| compound | system | functional | remark | clamped static relative permittivity perpendicular to the c axis | c-axis static dielectric constant, strain-clamped |
|---|---|---|---|---|---|
| wurtzite AlN with B on 8.33% of the cation sites and Lu on 8.33% of the cation sites | stress-free, one quasi-random Al40B4Lu4N48 cell | r2SCAN+rVV10 | - | 8.99 | 10.52 |
| wurtzite GaN alloyed with Mg and Si at 16.7% and 16.7% of the cation sites, respectively | (0001) epitaxial film, +2% biaxial strain, alloy modeled by one Ga<sub>32</sub>Mg<sub>8</sub>Si<sub>8</sub>N<sub>48</sub> SQS | r²SCAN | not checked against measurements | 10.32 | 10.79 |
| wurtzite AlN with Mg on 8.33% of the cation sites and Si on 8.33% of the cation sites | stress-free, one quasi-random Al40Mg4Si4N48 cell | HSE06 | - | 7.91 | 9.31 |
| gallium-doped wurtzite Al<sub>0.67</sub>Sc<sub>0.33</sub>N (16.7% of cation sites) | (0001) epitaxial film, +2% biaxial strain, alloy modeled by one Al<sub>24</sub>Sc<sub>16</sub>Ga<sub>8</sub>N<sub>48</sub> SQS | PBEsol | not checked against measurements | 10.66 | 16.26 |
| wurtzite ZnO with Mg on 50% of the cation sites | (0001) film at -1% biaxial strain, one quasi-random Zn24Mg24O48 cell | PBEsol | not checked against measurements | 7.18 | 8.13 |
| wurtzite AlN alloyed with Ca and Ge at 4.17% and 4.17% of the cation sites, respectively | fully relaxed, single Al<sub>44</sub>Ca<sub>2</sub>Ge<sub>2</sub>N<sub>48</sub> SQS | HSE06 | - | 7.98 | 9.45 |
| wz-Zn<sub>0.67</sub>Mg<sub>0.33</sub>O with Zr and compensating vacancies on 2.08% and 2.08% of the cation lattice sites, respectively | fully relaxed, single Zn<sub>30</sub>Mg<sub>16</sub>ZrO<sub>48</sub> SQS | r2SCAN+rVV10 | not checked against measurements | 7.37 | 9.90 |
| wurtzite GaN alloyed with Zn and Hf at 8.33% and 8.33% of the cation sites, respectively | (0001) epitaxial film, 0% biaxial strain, alloy modeled by one Ga<sub>40</sub>Zn<sub>4</sub>Hf<sub>4</sub>N<sub>48</sub> SQS | PBEsol | not checked against measurements | 10.75 | 13.17 |
| wurtzite Ga0.75Sc0.25N with O on 6.25% of the anion sites and compensating vacancies on 2.08% of the cation sites | stress-free, one quasi-random Ga35Sc12N45O3 cell | r2SCAN+rVV10 | not checked against measurements | 10.14 | 12.74 |
| lutetium-doped wurtzite Al<sub>0.75</sub>Sc<sub>0.25</sub>N (2.08% of cation sites) | fully relaxed, single Al<sub>35</sub>Sc<sub>12</sub>LuN<sub>48</sub> SQS | PBEsol | - | 9.69 | 12.96 |
| wurtzite AlN with B on 4.17% of the cation sites and La on 4.17% of the cation sites | stress-free, one quasi-random Al44B2La2N48 cell | r2SCAN+rVV10 | - | 9.07 | 10.60 |
| beryllium-doped wurtzite ZnO (4.17% of cation sites) | fully relaxed, single Zn<sub>46</sub>Be<sub>2</sub>O<sub>48</sub> SQS | LDA | not checked against measurements | 9.20 | 9.92 |
| wurtzite AlN with La on 16.7% of the cation sites | (0001) film at +3% biaxial strain, one quasi-random Al40La8N48 cell | LDA | not checked against measurements | 12.34 | 14.38 |
| wurtzite GaN with Zn on 18.8% of the cation sites and compensating vacancies on 6.25% of the N sites | fully relaxed, single Ga<sub>39</sub>Zn<sub>9</sub>N<sub>45</sub> SQS | r²SCAN | not checked against measurements | 9.72 | 10.96 |
| wurtzite AlN with B on 4.17% of the cation sites | stress-free, one quasi-random Al46B2N48 cell | HSE06 | - | 7.92 | 9.29 |
| wz-Al<sub>0.75</sub>Sc<sub>0.25</sub>N with Si and compensating vacancies on 18.8% and 6.25% of the cation lattice sites, respectively | fully relaxed, single Al<sub>24</sub>Sc<sub>12</sub>Si<sub>9</sub>N<sub>48</sub> SQS | LDA | - | 9.84 | 16.63 |
| wurtzite AlN alloyed with Mg and Zr at 16.7% and 16.7% of the cation sites, respectively | (0001) epitaxial film, -1% biaxial strain, alloy modeled by one Al<sub>32</sub>Mg<sub>8</sub>Zr<sub>8</sub>N<sub>48</sub> SQS | LDA | not checked against measurements | 9.80 | 12.94 |
| wurtzite GaN alloyed with Be and Zr at 16.7% and 16.7% of the cation sites, respectively | fully relaxed, single Ga<sub>32</sub>Be<sub>8</sub>Zr<sub>8</sub>N<sub>48</sub> SQS | HSE06 | not checked against measurements | 11.43 | 16.19 |
| wurtzite ZnO with Li on 16.7% of the cation sites and In on 16.7% of the cation sites | stress-free, one quasi-random Zn32Li8In8O48 cell | LDA | not checked against measurements; the gap is narrow, which makes responses unsure | 10.82 | 13.78 |
| wurtzite Zn0.67Mg0.33O with Ca on 8.33% of the cation sites | stress-free, one quasi-random Zn28Mg16Ca4O48 cell | PBEsol | not checked against measurements | 7.90 | 9.20 |
| wurtzite Al0.75Sc0.25N with Mg on 2.08% of the cation sites and O on 2.08% of the anion sites | stress-free, one quasi-random Al35Sc12MgN47O cell | PBEsol | - | 9.59 | 12.84 |
| boron-doped wurtzite AlN (20.8% of cation sites) | fully relaxed, single Al<sub>38</sub>B<sub>10</sub>N<sub>48</sub> SQS | LDA | - | 8.83 | 10.43 |
| wz-GaN | (0001) film, biaxial in-plane strain of +3% | r2SCAN+rVV10 | not checked against measurements | 10.59 | 10.91 |
| cadmium-doped wurtzite ZnO (25% of cation sites) | (0001) epitaxial film, +3% biaxial strain, alloy modeled by one Zn<sub>36</sub>Cd<sub>12</sub>O<sub>48</sub> SQS | r2SCAN+rVV10 | not checked against measurements | 10.16 | 11.71 |